With r2SCAN ΔSCF, we obtain for an O atom (neighbours Ga at 1.84 Å (which has 5 O), Zn at 2.01 Å (4 O), In at 2.13 Å (6 O), In at 2.30 Å (5 O); 3.32 Å from the defect) at an O vacancy holding one H (charge -1; as H on metal; the missing O was bonded to 2 In and 1 Ga; nearest metals Ga at 1.7 Å, In at 1.8 Å, In at 2.2 Å, Ga at 3.3 Å and Zn at 3.5 Å) in a-InGaZnO4 model prepared by cooling at 3 K/ps (remark: not checked against measurements; a learned potential made the glass; it may ionize in a larger cell; metals trap two of the electrons, and in HSE06 such forms are almost never as stable as charge +1; without the cell's charged background, about 0.2 eV higher per unit of positive charge) an O 1s XPS binding energy shift vs. the mean over O atoms in the defect-free film of -0.16 eV.
With r2SCAN ΔSCF on r2SCAN+rVV10 geometries, we obtain for an O atom (bonded to H and C; donating an H bond to O) of intact adsorbed EtCOOH on dried amorphous SiO2, with strained, exposed Si and 1.4 free OH per nm² (coverage 0.69 per nm²) (remark: not checked against measurements; one small patch, and a learned potential made the glass; the surface is metastable, as it has a lower form; at best metastable, as a reacted form is lower) a core-level O 1s binding-energy shift (relative to O bonded to H and C in gaseous EtCOOH) of -0.15 eV, an initial-state part of the O 1s shift (relative to O bonded to H and C in gaseous EtCOOH) of 1.18 eV and a final-state (screening) part of the O 1s shift (relative to O bonded to H and C in gaseous EtCOOH) of -1.33 eV.